Computed values

electron-impact ion-pair formation from gas-phase MoFCl2 giving MoFCl⁺ and Cl⁻ was studied in CCSD(T)//ωB97X-D3(BJ) (remark: not checked against measurements), where its thermodynamic energy threshold E_thr at 0 K equals 9.21 eV.

Within ωB97M-V//ωB97X-D3(BJ), the gas-phase dissociative electron attachment e⁻ + MoO2Cl(OtBu) → MoO2Cl⁻ + OtBu (remark: not checked against measurements; a ground state's spin is unsure) is found to have a thermodynamic energy threshold E_thr at 0 K of 1.69 eV.

Within r2SCAN-D4//ωB97X-D3(BJ), the gas-phase EI fragmentation pathway CF3COOH + e⁻ → CF2C(O)OH + F⁺ + 2e⁻ (parent molecule: trifluoroacetic acid) is found to have a thermodynamic energy threshold E_thr at 0 K of 22.34 eV.

the gas-phase dissociative ionization e⁻ + GaCl2(NMe2) → GaCl(NMe2)⁺ + Cl + 2 e⁻ was studied in ωB97M-V//ωB97X-D3(BJ) (remark: not checked against measurements), where its thermodynamic energy threshold E_thr at 0 K equals 11.58 eV.

dissociative electron ionisation of an isolated GaCl2(OSiH3) molecule into GaCl(OSiH3)⁺, atomic chlorine and 2 outgoing electrons was studied in CCSD(T)//ωB97X-D3(BJ) (remark: not checked against measurements), where its thermodynamic energy threshold E_thr at 0 K equals 12.03 eV.

the gas-phase dissociative ionization e⁻ + AuF3 → AuF2 + F⁺ + 2 e⁻ was studied in PBE0-D3(BJ)//ωB97X-D3(BJ) (remark: not checked against measurements), where its thermodynamic energy threshold E_thr at 0 K equals 19.12 eV.

Within PBE0-D3(BJ)//ωB97X-D3(BJ), the gas-phase dissociative electron attachment e⁻ + Mo(Me-amd) → Mo + Me-amd⁻ (Me-amd: N,N'-dimethylacetamidinato) (remark: not checked against measurements) is found to have a thermodynamic energy threshold E_thr at 0 K of 0.98 eV.

Within B2GP-PLYP-D3(BJ)//ωB97X-D3(BJ), the fragmentation of an isolated Co(SiCl3)(CO)3 molecule into Co(CO)3⁻ and SiCl3 upon electron attachment (remark: not checked against measurements; the double hybrid and the other functionals disagree) is found to have a thermodynamic energy threshold E_thr at 0 K of -1.04 eV.

the gas-phase dissociative electron attachment e⁻ + TiF2Cl → TiF2⁻ + Cl was studied in r2SCAN-D4//ωB97X-D3(BJ) (remark: not checked against measurements), where its thermodynamic energy threshold E_thr at 0 K equals 4.09 eV.

Within B2GP-PLYP-D3(BJ)//ωB97X-D3(BJ), the gas-phase ion-pair formation e⁻ + MoO2(OMe) → MoO(OMe)⁺ + O⁻ + e⁻ (remark: not checked against measurements) is found to have a thermodynamic energy threshold E_thr at 0 K of 12.73 eV.

the gas-phase dissociative ionization e⁻ + Hf(NMe2)2(OH) → Hf(NMe2)2 + OH⁺ + 2 e⁻ was studied in PBE0-D3(BJ)//ωB97X-D3(BJ) (remark: not checked against measurements), where its thermodynamic energy threshold E_thr at 0 K equals 18.39 eV.

the gas-phase dissociative electron attachment e⁻ + SiF3(dmae) → SiF2(dmae) + F⁻ (dmae: 2-dimethylaminoethoxo) was studied in PBE0-D3(BJ)//ωB97X-D3(BJ) (remark: not checked against measurements), where its thermodynamic energy threshold E_thr at 0 K equals 3.34 eV.

Within PBE0-D3(BJ)//ωB97X-D3(BJ), the gas-phase dissociative ionization e⁻ + SiH3OO → O2 + SiH3⁺ + 2 e⁻ (parent molecule: silylperoxyl radical) (remark: not checked against measurements) is found to have a thermodynamic energy threshold E_thr at 0 K of 10.08 eV.

the gas-phase ion-pair process e⁻ + Si(OH)4 → Si(OH)3⁺ + OH⁻ + e⁻ was studied in B2GP-PLYP-D3(BJ)//ωB97X-D3(BJ) (remark: not checked against measurements), where its thermodynamic energy threshold E_thr at 0 K equals 10.76 eV.

the gas-phase dissociative electron attachment e⁻ + Hf(NMe2)2(NEtMe) → Hf(NMe2)(NEtMe) + NMe2⁻ was studied in r2SCAN-D4//ωB97X-D3(BJ) (remark: not checked against measurements), where its thermodynamic energy threshold E_thr at 0 K equals 3.65 eV.

the gas-phase dissociative ionization e⁻ + SnMeCl3 → SnCl3 + CH3⁺ + 2 e⁻ was studied in PBE0-D3(BJ)//ωB97X-D3(BJ) (remark: not checked against measurements), where its thermodynamic energy threshold E_thr at 0 K equals 12.79 eV.